Computed values

Compound & Space group & System & Method & Remark & Result \\
\hline
CSi & P6_3mc & substitutional Cr on the Si site at a pure-edge threading dislocation (b = a), 4H crystal, dislocation running along [0001], b = 1/3⟨11-20⟩, plane of glide (1-100), energetically preferred core of those found, line coverage of one defect per 10.1 Å & HSE06 on r2SCAN geometries & the same calculation in r2SCAN missed its lab check in Si; may not be converged with the cell's size; a better reconstructed core would probably bind less & dislocation binding energy for a Fermi level 0.97 eV above the valence band maximum, positive if attractive 2.21 eV; dislocation binding energy for a Fermi level 1.89 eV above the valence band maximum, positive if attractive 2.84 eV \\
Si & Fd-3m & Si interstitial at the perfect 60° dislocation, Burgers vector 1/2⟨110⟩, line along ⟨110⟩, glide plane (111), core structure: glide set, with a 5/7 ring and its core atoms paired along the line, one defect per 15.4 Å of line & dielectric-dependent r2SCAN hybrid on r2SCAN geometries & the same calculation in r2SCAN missed its lab check & defect–dislocation interaction energy at EF = Eg/2 above the VBM, attraction counted as positive, charge 0 at the core and +2 in bulk 2.26 eV \\
GaAs & F-43m & interstitial Li at the Ga core of the Lomer edge dislocation, Burgers vector 1/2⟨110⟩, line along ⟨110⟩, glide plane (001), core structure: 5/7 ring, one defect per 16.0 Å of line & HSE06 on r2SCAN geometries & the same calculation in r2SCAN missed its lab check in Si; includes the potential of a charged line, which depends on the cell; the crystal between the cell's cores is strongly sheared & dislocation binding energy for a Fermi level 0.28 eV above the valence band maximum, positive if attractive 0.65 eV; dislocation binding energy for a Fermi level 0.69 eV above the valence band maximum, positive if attractive 0.65 eV \\